Calculated properties

compound & space group & case & functional & remark & density of states within about 0.4 eV of the Fermi energy [states/eV per atom] \\
\hline
La$_{3}$InN (lanthanum indium nitride) & P4/mmm, No. 123 & bismuth at the indium position (BiIn), biaxial ε$_{∥}$ = -1.2% on (001), 16.7% Bi & DFT-PBEsol & - & 0.544 \\
TaSTe & I$\bar{4}$m2, No. 119 & neutral native tantalum interstitial (Ta$_\text{i}$), cell size N$_{atoms}$ = 24 & DFT-r2SCAN & - & 0.382 \\
AuInTe$_{2}$ (gold indium telluride) & R3m, No. 160 & - & DFT-PBEsol & doubtful & 0.223 \\
Ti-Nb-Cu-Al compound TiNbCuAl$_{5}$ & P4/mmm, No. 123 & zirconium at the niobium position (ZrNb), substituted fraction x = 1/4 & DFT-PBEsol & - & 0.704 \\
Ni3Sn-type Mg$_{0.75}$Cd$_{0.25}$ & - & neutral magnesium on the cadmium site (MgCd), cell size N$_{atoms}$ = 24 & r2SCAN+D3(BJ) & - & 0.310 \\
MoSi$_{3}$C$_{4}$ & P3m1, No. 156 & - & rev-vdW-DF2 & doubtful: the average over energy may be far from the value at the Fermi level itself, and can even change the other way & 0.306 \\
InWO$_{3}$ (indium tungsten oxide) & Pm$\bar{3}$m, No. 221 & - & DFT-PBEsol & doubtful & 0.248 \\
ordered Hf$_{0.25}$Zr$_{0.5}$Ti$_{0.25}$N & R3m, No. 160 & neutral boron in an interstitial position (B$_\text{i}$), cell size N$_{atoms}$ = 32 & DFT-r2SCAN & - & 0.329 \\
Ag-Ni-Sn compound Ag$_{5}$NiSn$_{2}$ & Pmm2, No. 25 & - & PW91 & - & 0.410 \\
Se (elemental selenium) & Pbam, No. 55 & substitutional iodine atom (ISe), x_I = 3.12% & PBEsol+SOC & doubtful & 0.436 \\
Ir-Sn compound IrSn$_{2}$ & Fm$\bar{3}$m, No. 225 & aluminum at the tin position (AlSn), substituted fraction x = 1/16 & DFT-PBE & - & 0.449 \\
WMoO2S2 & P-6m2 & Sb substituting for Mo, under -1% of biaxial strain in the (0001) plane (on the ordered crystal's own axes), 1 in 4 & PBE+D3(BJ) & - & 0.286 \\